Calculated properties

[r2SCAN] tetragonal tungsten trioxide (space group P4/nmm): energy relative to the P-421m phase = 5.78 meV atom⁻¹